crystal, space group, case, theory, computed band-gap energy [eV]
Y-Sc-Ga compound Y2ScGa6, P6/mmm, "(10-10) surface plane, 19.0-Å-thick slab", HSE06 hybrid DFT, 0.00
tungsten boride W2B3, Imm2, -, HSE06 hybrid DFT, 0.00
indium aluminum nitride InAl2N3, Pmn21, -, mBJ, 2.29
Zr4CuGa, P4/mcc, "(101) surface, 6.1 Å film", r2SCAN meta-GGA, 0.00